DFT results

MoNb2S8Ta [Pmm2], neutral sulfur vacancy (site 1 of 4), 24-atom simulation cell
functional: rVV10
remark: doubtful: the average over energy may be far from the value at the Fermi level itself, and can even change the other way
density of states within about 0.4 eV of the Fermi level: 0.580 states/eV per atom

Sc2Cu2Sn [P4/mbm], (100) surface, 3.5 Å film
functional: GGA-PBEsol
density of states within about 0.2 eV of the Fermi level: 0.998 states/eV per atom

Fe2O6PbSn [Pmn21]
functional: r2SCAN meta-GGA
remark: not the ground state
net moment: 1.00 μB per atom

AgCa2Ni3Sb4 [P-4m2], neutral calcium vacancy, 30-atom simulation cell
functional: HSE06 hybrid DFT
density of states within about 0.4 eV of the Fermi level: 0.412 states/eV per atom

Hf3O8Zr [C2/m]
functional: HSE06 hybrid DFT
lattice constant a: 9.684 Å
lattice constant b: 6.459 Å
lattice constant c: 4.844 Å

ilmenite-type GeO3Zn(10-11), t_film = 16.5 Å
functional: HSEsol
ionization potential: 8.19 eV

y-O7Si2Y2, hydrogen-for-oxygen substitution (site 5 of 5), sublattice concentration 1/28
functional: RS-DDH
theoretical widest gap near the Fermi level: 4.218 eV
theoretical gap between filled and empty levels: 3.330 eV
net spin moment of the cell: 1 μB
largest spin moment on one atom: 0.094 μB

N3NbSr2 [C2/c], iridium-for-niobium substitution, sublattice concentration 1/4
functional: r2SCAN+D3(BJ)-ATM
substitution energy: 5.62 eV

B2MnMo4Si [Fmmm], rhenium-for-molybdenum substitution, sublattice concentration 1/16
functional: GGA-PBEsol
remark: not the ground state
density of states within about 0.4 eV of the Fermi level: 0.641 states/eV per atom
spin polarisation near the Fermi level: 11.76 %
net spin moment of the cell: 8.448 μB
largest spin moment on one atom: 1.893 μB

O2PbZr2 [I4/mmm], neutral boron interstitial defect, 25-atom simulation cell
functional: r2SCAN meta-GGA
largest shift of a host atom: 0.556 Å

O4ScTa [P2/m], 2D slab, layer number N = 1
functional: HSE06+D3(BJ)
ionization potential: 9.09 eV

TiTaNb3C4 [Cm]
functional: HISS+SOC
theoretical band gap: 0.00 eV

O16SeSr2TeV4 [C2/m]
functional: optB88-vdW
volume: 15.2 Å³ per atom

Br3Rb2Tl(010) [Immm], t_film = 10.1 Å
functional: TM
electron affinity: 1.67 eV

Ag5CuAu [P2/m]
functional: GGA-PBEsol
volume: 15.9 Å³ per atom

Al3CuNi2Y3, film with its surfaces parallel to the (10-10) planes, slab thickness of about 12 Å, indexed in the ordered cell, Y atoms nearest the surface replaced with La
functional: DFT-LDA
work function: 2.77 eV

Ni6W7 [R-3m]
functional: r2SCAN+rVV10
density of states within about 0.4 eV of the Fermi level: 0.912 states/eV per atom

Cu2O4SiZn(010) [C2/m], t_film = 7.0 Å
functional: GGA-PBEsol
electron affinity: 3.99 eV

CuIrPdTi(110) [F-43m], t_film = 8.5 Å
functional: rev-vdW-DF2
remark: doubtful: it includes the strain energy of another functional's geometry
surface energy: 2.15 J/m²

HfLaO6Sb [P312]
functional: r2SCAN meta-GGA
remark: doubtful: two programs disagree under PBEsol
hole mass (harmonic mean over directions): 3.419 m_e

Hg4Pt4Zr [I4/mmm]
functional: r2SCAN meta-GGA
density of states within about 0.4 eV of the Fermi level: 0.594 states/eV per atom

Ba2N3V [Cmcm], sulfur-for-nitrogen substitution (6-fold site), sublattice concentration 1/18
functional: r2SCAN meta-GGA
substitution energy: 0.56 eV

CHf4N7Zr4 [Cm], neutral zirconium vacancy (site 2 of 4), 48-atom simulation cell
functional: GGA-PBEsol
density of states within about 0.4 eV of the Fermi level: 0.263 states/eV per atom

MgNiTb(001) [Cmcm], t_film = 3.9 Å
functional: GGA-PBEsol
theoretical band gap: 0.00 eV

Ag7Cr [Fm-3m], neutral silver-on-chromium antisite, 32-site supercell, μ_Cr at the Cr-rich limit
functional: r2SCAN meta-GGA
defect formation energy: -0.82 eV

Fe2ZnGa [P4/mmm], neutral Zn vacancy, 32-atom cell, from the pure elements
functional: MACE-MPA-0 (machine-learned potential)
defect formation energy: 1.17 eV

GeO6Sn3 [R3]
functional: r2SCAN+rVV10
onset of strong absorption (10 per μm): 3.322 eV
reflectance at 589 nm: 14.52 %
refractive index at 589 nm: 2.232
extinction coefficient at 589 nm: 0.000
refractive index at 193 nm: 1.830
extinction coefficient at 193 nm: 0.781

Ag5Au2Cu [I4/mmm]
functional: r2SCAN+SOC
remark: doubtful: it includes the strain energy of another functional's geometry
energy of formation: -0.01 eV per atom

Au3RbSi [R3], neutral krypton interstitial defect, 35-atom simulation cell
functional: r2SCAN meta-GGA
largest shift of a host atom: 4.020 Å

Al3InMg2O8 [C2/m], scandium-for-aluminum substitution (4-fold site), sublattice concentration 1/6
functional: HSE06 hybrid DFT
theoretical widest gap near the Fermi level: 5.199 eV
theoretical gap between filled and empty levels: 5.199 eV

GePdY2(010) [Amm2], t_film = 7.7 Å
functional: WC
remark: doubtful: it includes the strain energy of another functional's geometry
surface energy: 1.56 J/m²

IrSeTeZr6 [P-62c]
functional: SOGGA
density of states within about 0.4 eV of the Fermi level: 0.713 states/eV per atom